With scalar-relativistic MP2, we obtain for a two-atom system of uncharged Y and Nb in free space (lowest state identified, atoms colliding head-on, vs. initial relative kinetic energy) (remark: not checked against measurements) a minimum interatomic separation R<sub>min</sub> in a collision at 30 eV of 1.399 Å, a minimum interatomic separation R<sub>min</sub> in a collision at 100 eV of 1.147 Å, a minimum interatomic separation R<sub>min</sub> in a collision at 300 eV of 0.908 Å, a minimum interatomic separation R<sub>min</sub> in a collision at 1000 eV of 0.652 Å and a minimum interatomic separation R<sub>min</sub> in a collision at 3000 eV of 0.4662 Å.
Calculations on an isolated pair of neutral Nb and In atoms (lowest electronic state found, head-on collision, by centre-of-mass energy) with scalar-relativistic Hartree-Fock (remark: not checked against measurements) yield a minimum interatomic separation R<sub>min</sub> in a collision at 1 eV of 2.304 Å, a minimum interatomic separation R<sub>min</sub> in a collision at 3 eV of 2.120 Å, a minimum interatomic separation R<sub>min</sub> in a collision at 10 eV of 1.836 Å, a minimum interatomic separation R<sub>min</sub> in a collision at 30 eV of 1.539 Å, a minimum interatomic separation R<sub>min</sub> in a collision at 100 eV of 1.210 Å and a minimum interatomic separation R<sub>min</sub> in a collision at 300 eV of 0.940 Å.
With scalar-relativistic Hartree-Fock, we obtain for a two-atom system of uncharged Sc and Te in free space (lowest state identified, atoms colliding head-on, vs. initial relative kinetic energy) (remark: not checked against measurements) a minimum interatomic separation R<sub>min</sub> in a collision at 1000 eV of 0.610 Å and a minimum interatomic separation R<sub>min</sub> in a collision at 3000 eV of 0.4206 Å.
With scalar-relativistic CCSD(T), we obtain for a two-atom system of uncharged Al and Hf in free space (lowest state identified, atoms colliding head-on, vs. initial relative kinetic energy) (remark: not checked against measurements) a minimum interatomic separation R<sub>min</sub> in a collision at 300 eV of 0.774 Å, a minimum interatomic separation R<sub>min</sub> in a collision at 1000 eV of 0.546 Å and a minimum interatomic separation R<sub>min</sub> in a collision at 3000 eV of 0.3794 Å.
Calculations on a two-atom system of uncharged As and Ba in free space (lowest state identified, atoms colliding head-on, vs. initial relative kinetic energy) with scalar-relativistic PBE0 (remark: not checked against measurements) yield a minimum interatomic separation R<sub>min</sub> in a collision at 1 eV of 2.090 Å, a minimum interatomic separation R<sub>min</sub> in a collision at 3 eV of 1.979 Å, a minimum interatomic separation R<sub>min</sub> in a collision at 10 eV of 1.766 Å, a minimum interatomic separation R<sub>min</sub> in a collision at 30 eV of 1.509 Å, a minimum interatomic separation R<sub>min</sub> in a collision at 100 eV of 1.201 Å and a minimum interatomic separation R<sub>min</sub> in a collision at 300 eV of 0.925 Å.
With scalar-relativistic Hartree-Fock, we obtain for a two-atom system of uncharged Cl and Co in free space (lowest state identified, atoms colliding head-on, vs. initial relative kinetic energy) (remark: not checked against measurements) a minimum interatomic separation R<sub>min</sub> in a collision at 1000 eV of 0.4793 Å and a minimum interatomic separation R<sub>min</sub> in a collision at 3000 eV of 0.3218 Å.
With scalar-relativistic Hartree-Fock, we obtain for an isolated pair of neutral Ga and Sn atoms (lowest electronic state found, head-on collision, by centre-of-mass energy) (remark: not checked against measurements) a minimum interatomic separation R<sub>min</sub> in a collision at 1000 eV of 0.639 Å and a minimum interatomic separation R<sub>min</sub> in a collision at 3000 eV of 0.4593 Å.
With scalar-relativistic LDA, we obtain for a two-atom system of uncharged Fe and W in free space (lowest state identified, atoms colliding head-on, vs. initial relative kinetic energy) (remark: not checked against measurements) a minimum interatomic separation R<sub>min</sub> in a collision at 300 eV of 0.838 Å, a minimum interatomic separation R<sub>min</sub> in a collision at 1000 eV of 0.636 Å and a minimum interatomic separation R<sub>min</sub> in a collision at 3000 eV of 0.4622 Å.
Calculations on a two-atom system of uncharged Rh and Sb in free space (lowest state identified, atoms colliding head-on, vs. initial relative kinetic energy) with scalar-relativistic r2SCAN (remark: not checked against measurements) yield a minimum interatomic separation R<sub>min</sub> in a collision at 1 eV of 1.902 Å, a minimum interatomic separation R<sub>min</sub> in a collision at 3 eV of 1.828 Å, a minimum interatomic separation R<sub>min</sub> in a collision at 10 eV of 1.674 Å, a minimum interatomic separation R<sub>min</sub> in a collision at 30 eV of 1.478 Å, a minimum interatomic separation R<sub>min</sub> in a collision at 100 eV of 1.218 Å and a minimum interatomic separation R<sub>min</sub> in a collision at 300 eV of 0.965 Å.
Calculations on a two-atom system of uncharged Se and Au in free space (lowest state identified, atoms colliding head-on, vs. initial relative kinetic energy) with scalar-relativistic LDA (remark: not checked against measurements) yield a minimum interatomic separation R<sub>min</sub> in a collision at 1000 eV of 0.690 Å and a minimum interatomic separation R<sub>min</sub> in a collision at 3000 eV of 0.508 Å.
Calculations on a two-atom system of uncharged Fe and Kr in free space (lowest state identified, atoms colliding head-on, vs. initial relative kinetic energy) with scalar-relativistic r2SCAN (remark: not checked against measurements) yield a minimum interatomic separation R<sub>min</sub> in a collision at 1 eV of 2.145 Å, a minimum interatomic separation R<sub>min</sub> in a collision at 3 eV of 1.877 Å, a minimum interatomic separation R<sub>min</sub> in a collision at 10 eV of 1.576 Å, a minimum interatomic separation R<sub>min</sub> in a collision at 30 eV of 1.307 Å, a minimum interatomic separation R<sub>min</sub> in a collision at 100 eV of 1.027 Å and a minimum interatomic separation R<sub>min</sub> in a collision at 300 eV of 0.801 Å.
Calculations on a two-atom system of uncharged Mn and Pb in free space (lowest state identified, atoms colliding head-on, vs. initial relative kinetic energy) with scalar-relativistic Hartree-Fock (remark: not checked against measurements) yield a minimum interatomic separation R<sub>min</sub> in a collision at 1000 eV of 0.660 Å and a minimum interatomic separation R<sub>min</sub> in a collision at 3000 eV of 0.4779 Å.